Sr4BiAsO in I4mm by r2SCAN+rVV10 => volume per atom 29.5 Å³/atom
InV2O6 in P-1 by r2SCAN+U => volume per atom 11.4 Å³/atom